First-principles data

RPBE//r2SCAN+rVV10 gives the etch step H(g) → H (on the site's own Si), with the surface's Si-Si parted (the first reaction of H• near the Si-Si back bond of (*Si)(*SiF)SiF2; once the site has reacted with 1 F2) on F-terminated Si(110) (one F per surface Si atom) (1.25 nm² cell) (remark: not checked against measurements) an E(product) − E(separated reactants) of -1.00 eV.
HISS + one-dimensional multiphonon theory with HSE06 coupling predicts that Fe replacing Ge in tetragonal germanium(IV) oxide (net spin 2 μB at charge 0 and 3 μB at charge -1, in a metastable form at charge -1) (remark: a lower electronic state was found; depends on where the coupling is taken; such values missed their lab check badly, and real capture can be far faster) has a direct MPE electron capture cross section at 300 K (initial charge 0) of 8.6e-23 cm².
r2SCAN meta-GGA predicts that heavily Cd-doped 4H-SiC (P6_3mc) with 6.25% substitution on the Si sublattice (3.0×10²¹ cm⁻³) (periodic array of neutral dopants, site beside 4 C (hexagonal), at the undoped r2SCAN lattice, site symmetry 3m, no spin-orbit coupling) (remark: not checked against measurements; another form is close in energy, and other methods may prefer it; the conduction band edge is ill-defined) has a shift on doping of the fourth-lowest level into which the conduction band edge splits (minority spin) of 0.780 eV and a spectral weight of the fourth-lowest level into which the conduction band edge splits (minority spin) of 9 %.
r2SCAN+rVV10 gives a Cl atom (bonded to B) of intact adsorbed BCl3 on pristine monoclinic HfO2(001) (coverage 0.95 per nm²) (remark: the surface is metastable, as it has a lower form; at best metastable, as a reacted form is lower; a bond of the surface opens) a length of the Cl–B bond of 1.78 Å and a height z (z = 0 at the top heavy atom of the adsorbate-free surface) of 2.7 Å.
r2SCAN+rVV10 predicts that a 6-atom titanium nucleus on the surface of monolayer MoTe2 (lowest heaped or upright form) has a d_min(Ti-Ti) in the cluster of 2.47 Å, a shortest adsorbate–Te(surface) distance of 2.65 Å, a total Hirshfeld spin moment of the cluster of 2.6 μ_B and a metal–support adhesion energy of the whole cluster, with the free cluster held in its adsorbed shape (positive if bound) of 6.07 eV.
transition-state theory on r2SCAN+rVV10 gives the reaction Si-O + H2S → Si-SH + H-O of one molecule with one Si-O bond in amorphous SiO2 with one OH group to six Si (modelled as Si36O75H6) (at one 1.59 Å bond picked as typical, with the attacked Si bonded to 4 O, and the leaving O to 2 Si at an angle of 172° to the bond) (remark: not checked against measurements; the glass is a bond-switching model; may be several orders of magnitude too high; the attacked bond doesn't fully break; no tunnelling or back reaction) a log10 of the first-order rate constant in s⁻¹ at 25 °C for a molecule adjacent to the bond of -21.3 and a log10(r/s⁻¹) for the per-bond rate r at 25 °C and an equilibrium gas pressure of 1 bar of -34.8.
r2SCAN+rVV10 predicts that tetragonal (P42/nmc) ZrO2 with Si on 3.12% of the cation sites and Ti on 3.12% of the cation sites (stress-free, one quasi-random Zr30SiTiO64 cell) (remark: this method missed its lab check) has a mean static dielectric constant at fixed strain of 44.4, a lowest principal static dielectric constant at constant strain of 19.6, an intermediate principal component of the static permittivity tensor (clamped) of 53.3 and a largest principal static dielectric constant at fixed strain of 60.4.
r2SCAN meta-GGA gives silver interstitial in amorphous Ta2O5 (charge +1, mean over cells' lowest sites) (remark: this method missed its lab check; a learned potential made the glass) a d_min(Ag–X), X = any neighbouring atom of 2.33 Å.
RPBE//rev-vdW-DF2 predicts that bromine transfer to the surface (TiBr4* → TiBr3* + Br*) on Al-terminated Al3Ti(110) with an initial Al adatom density of 17.1 nm⁻² (1.4 nm² cell) (remark: DFT didn't follow the whole path; the reactant is unbound in this method, so this means little) has a forward activation barrier from the adsorbed reactant of 0.18 eV.
r2SCAN with HSE06 band edges + a hydrogenic model with r2SCAN's band mass gives Sn replacing Al in ordered Ga0.25Al0.75P (P-43m) (an ordered alloy, in the growth that favours it most, with chemical potentials relative to the elements of 0 eV for Sn and -1.39 eV for Al) (remark: not checked against measurements) a formation energy at the VBM for charge state 0 of 1.06 eV.
PBEsol on r2SCAN+rVV10 geometries predicts that N-for-O substitution at the (010)-plane 180° ferroelectric domain wall in o-phase (Pca2_1) ZrO2 (with the tetragonal pattern kept and the polar layers in register, charge -1, defect at (0.25, 0.75, 0.25) of the non-polar parent's cell, 3-fold O site, one defect per 54 Å² of wall, wall moving with oxygen staying in its cation tetrahedron) (remark: not checked against measurements) has a ΔE‡ for motion of the undefected domain wall, same area of wall of 0.098 eV.
rev-vdW-DF2 + harmonic transition-state theory predicts that C diffusion from a deeper to a shallower site at Si/Ti-terminated TiSi(210) (axes b < c < a, 1.0 C atoms/nm², from its most stable site 2.15 to 4.3 Å deep to that up to 2.15 Å deep) (remark: not checked against measurements) has a decimal logarithm of the rate constant k in reciprocal seconds at 200 °C of -2.3, a decimal logarithm of the rate constant k in reciprocal seconds at 300 °C of 0.4 and a decimal logarithm of the rate constant k in reciprocal seconds at 400 °C of 2.3.